Calculated properties

The 30° Shockley partial in BAs (F-43m) (Burgers vector 1/6⟨112⟩, line along ⟨110⟩, glide plane (111), core structure: glide set, with its core atoms paired along the line, dipole array with cores 16 Å apart) was studied in r2SCAN (remark: not checked against measurements), where its minimum B-As bond length at the B core equals 2.00 Å, its d$_{max}$(B–As) at the B core equals 2.19 Å and its B-B bond length at the B core equals 1.82 Å.